At the PBE level, a (100)-oriented surface of PtSi2Ta (Pmn2_1) (slab thickness = 5.2 Å) shows an electronic density of states near the Fermi level (within about 0.2 eV) of 0.529 states/eV per atom.
According to MACE-MPA-0+D3(BJ) (machine-learned potential), Br2Cl6HfZr (P1) has a Voigt–Reuss–Hill shear modulus of 7.34 GPa, a Hill-averaged Young's modulus of 18.55 GPa, a maximum zone-centre phonon frequency ω_max of the modelled cell of 381.3 cm⁻¹, an enthalpy of mixing ΔH_mix from the P2 end members HfZrCl8 and HfZrBr8 of -0.707 meV atom⁻¹ and a Poisson's ratio (Hill) of 0.265.
At the r2SCAN+D3(BJ) level, a (010)-oriented surface of AlIn2P3 (Imm2) (slab thickness = 18.2 Å) (remark: doubtful: it includes the strain energy of another functional's geometry) shows an E_surf of 0.90 J m⁻².
According to PBE, a (100)-oriented surface of Ag3Cl4Li (C2/m) (slab thickness = 12.8 Å) has an ionization potential (IP) of 6.07 eV.
According to HSE06@PBE, Ca substituting for Ba in Ba2ZrPbO6 (Fm-3m) (1 in 8) has a theoretical largest energy gap near the Fermi level of 4.110 eV and a theoretical electronic gap between occupied and empty levels of 4.110 eV.
According to PET-OMat-S (machine-learned potential), the (11-20) surface of NiPd (R-3m) (8.1 Å film) has an E_surf of 1.74 J m⁻².
At the PBE level, a (110)-oriented surface of D03 Fe3Si (slab thickness = 7.9 Å) shows a total magnetic moment per atom of 1.45 μB/atom.
At the PBEsol level, MoW2Fe3Ge2 (Pmmm) (remark: doubtful: it includes the strain energy of another functional's geometry) shows an E_form of 0.16 eV per atom.
According to r2SCAN, the (11-20) surface of wurtzite SiGe (P63mc) (11.9 Å film, hydrogen-capped) has an E_vac − E_CBM of 3.16 eV.
At the PBEsol level, a (101)-oriented surface of CuO (P4_2/mmc) (slab thickness = 10.1 Å) shows an electron work function of 5.43 eV. As measured, CuO (C2/c) has a work function of 5.34 eV (photoelectric threshold of semiconductor, surface possibly not fully clean).
At the PBEsol level, As substituting for Se (site 1 of 3) in Cd4SSe3 (Cm) (1 in 12) (remark: doubtful: the moment doesn't fit the electron count, so bands are partly filled on this k-mesh) shows a net spin magnetic moment per cell of 0.556 μB and a highest spin magnetic moment among all atomic sites of 0.136 μB.
At the PW91 level, CsF6KMg2 (Fm-3m) shows a reciprocal of the direction-averaged inverse hole effective mass of 1.164 m0.